SrAuCuGe₂ (space group I4̄m2) by OFR2 (remark: doubtful: it includes the strain energy of another functional's geometry) → formation energy per atom -0.44 eV per atom